Calculated properties

* CuGe₂As₃ in Cm, S-for-As substitution (S_As) (next to 2 Cu and 2 Ge), 1 in 15: DFT-PBEsol average DOS within approximately ±0.4 eV of the Fermi level 0.193 states/eV per atom
* Pd₆AuCu₂Sn₃ in Pmmm, Ga-for-Cu substitution (Ga_Cu), 12.5% Ga: DFT-PBEsol average DOS within approximately ±0.4 eV of the Fermi level 0.445 states/eV per atom
* YScAgZn in F-43m: DFT-r2SCAN average DOS within approximately ±0.4 eV of the Fermi level 0.774 states/eV per atom
* TaTi₂W₄Cr in C2/m: DFT-PBEsol atomic volume 15.3 Å3/atom
* TiNbWRu in Pmmm, neutral Ru vacancy (V_Ru), 32-atom cell, from the pure elements: DFT-r2SCAN E_f 3.56 eV
* CdHg3Zn4S8 in P3m1, neutral S vacancy (site 6 of 8), 48-atom cell, from the pure elements: r2SCAN+D4 (remark: doubtful: it includes the strain energy of another functional's geometry) E_f 4.00 eV
* Rb₂SrSn₂Se₄(010) in C2/m, 8.4 Å film: DFT-HSE06 ionization energy 4.36 eV
* Mg₄Au₅Cu in P4/mmm, Cd-for-Mg substitution (Cd_Mg) (8-fold site), 1 in 16: DFT-r2SCAN length of lattice vector a 3.272 Å, c-axis length 15.79 Å, mean dopant–neighbour distance over the 8 closest atoms 2.901 Å, ΔV/V (per-atom volumes) 0.436 %